Calculated properties

Task: estimate the transition-state theory on rev-vdW-DF2//r2SCAN+rVV10 result for the reaction [C5H4N]* + Ru(tmm)(CO)3 → [C5H4N]Ru(tmm)(CO)2* + CO (Ru(tmm)(CO)3 = tricarbonyl(trimethylenemethane)ruthenium) at a full inhibitor layer of pyridine (bound by pyridine → C5H4N* + ½ H2; 4.5 per nm²) on bare TiN(100) (1.78 nm² cell, gas at 10 Pa) (remark: not checked against measurements; from a constrained structure, not a true saddle; its electronic state is in doubt; with estimated vibrations).
Answer: log10 k_fwd (k_fwd in s⁻¹, adsorbed reactant) at 250 °C -53.9

Q: What does r2SCAN-D4//ωB97X-D3(BJ) give for electron-impact polar dissociation of Sn(OH) gas to OH⁻ + Sn⁺ (remark: not checked against measurements)?
A: The thermodynamic threshold energy at 0 K is 9.36 eV.

Q: What does r2SCAN with HSE06 band edges give for Ti in an interstitial position in diamond (carbon) (remark: a lower state may be missing; not converged with the cell's size; less sure for a partly filled d or f shell; the host's gap may be too narrow)?
A: The (1+/0) defect level above the top of the valence band is 1.17 eV, the (1+/0) defect level below the bottom of the conduction band is 4.13 eV, the (0/1-) defect level above the top of the valence band is 3.97 eV, the (0/1-) defect level below the bottom of the conduction band is 1.33 eV, the (1-/2-) defect level above the top of the valence band is 4.22 eV and the (1-/2-) defect level below the bottom of the conduction band is 1.08 eV.

Q: What does r²SCAN give for a Ga atom (bonded to 4 O; 3.08 Å from the defect) at interstitial H (charge -1; as a hydroxyl; nearest metals Ga at 2.4 Å, In at 2.6 Å, Ga at 2.7 Å, Ga at 2.9 Å and Zn at 3.1 Å) in amorphous InGaZnO4 (cooled at 3 K/ps) (remark: such values missed their lab check; a learned potential made the glass; metals trap two of the electrons, and in HSE06 such forms are almost never as stable as charge +1)?
A: The C_Q(⁷¹Ga) is 20.8 MHz and the quadrupolar asymmetry is 0.86.

Q: What does GGA-PBEsol give for the band of the symmetric Ge-H stretch of GeH2 bonded to Ge (one mode per cell) at the reacting site after the step Ge2H6(g) → Ge2H5* + H* (at neighbouring atoms of two dimers in one row (bare Si and bare Si)) on clean Si(001)-2×1 (2.4 nm² cell) (remark: the product may have lower forms)?
A: The harmonic vibrational wavenumber ν̃ is 2074 cm⁻¹.

Task: estimate the ωB97X-D3(BJ) result for the homogeneous gas reaction RuO₄ + SiH₂Cl₂ → RuO₃(SiH₂ClO)Cl (addition route) (remark: a species has a lower, rearranged form).
Answer: entropy of reaction at 298 K and 1 bar -138.4 J/(mol K) and change in zero-point energy on reaction 1.9 kJ/mol

Task: estimate the ωB97M-V//ωB97X-D3(BJ) result for the gas-phase dissociation PhOMe⁺ → Ph + OCH3⁺ (rearranged) (parent molecule: anisole) (remark: not checked against measurements).
Answer: dissociation energy at 0 K 3.41 eV

Task: estimate the B2GP-PLYP-D3(BJ)//ωB97X-D3(BJ) result for the gas-phase bond fission of TiI₂ yielding TiI + I (remark: not checked against measurements).
Answer: bond dissociation energy at 0 K 3.71 eV

Q: What does HSE06 on r2SCAN geometries give for a Zn atom (bonded to 4 O; 3.50 Å from the defect) at an O vacancy (charge +2; the missing O was bonded to 3 Ga; nearest metals Ga at 2.5 Å, Ga at 2.6 Å, Ga at 2.8 Å, Zn at 3.5 Å and Ga at 3.6 Å) in amorphous InGaZnO_x (In/Ga/Zn molar ratio 1/2/1) (remark: such values missed their lab check; a learned potential made the glass; includes a lasting rearrangement of the glass; the sign means little, as η is near 1)?
A: The ⁶⁷Zn quadrupolar coupling constant C_Q is -13.3 MHz.

Q: What does rev-vdW-DF2 give for the AlCl₂ adsorbate on the Al/Rh-terminated RhAl(110) facet?
A: The nearest surface Rh distance from adsorbate Al is 2.53 angstrom, the shortest Al_ads–Al_surf distance is 2.82 angstrom, the nearest surface Al distance from adsorbate Cl is 2.60 angstrom and the maximum Al–Cl bond distance in the adsorbate is 2.24 angstrom.

Q: What does r2SCAN+rVV10 give for a Cl atom (in ClHSi; bonded to Si, and to Ru of the surface) of reacted SiH2Cl2 (split into ClHSi (on O and Ru), H (on Ru) and Cl (on Ru)) on (2×2)-O/Ru(0001) (0.25 ML, hcp hollow) (coverage 0.99 per nm²) (remark: other products may be lower)?
A: The r(Cl-Si) is 2.22 angstrom, the interatomic distance of the Cl-Ru bond (adsorbate to substrate) is 2.57 angstrom and the height relative to the topmost heavy atom of the surface before adsorption is 1.4 angstrom.

Q: What does r²SCAN give for GaAs (F-43m) at a substitutional C doping level of 3.4×10²⁰ cm⁻³ (As-site dopant fraction x = 1.56%) (periodic array of neutral dopants, at the undoped r2SCAN lattice, no spin-orbit coupling) (remark: not checked against measurements)?
A: The computed EC − EV of the undoped host is 0.925 eV.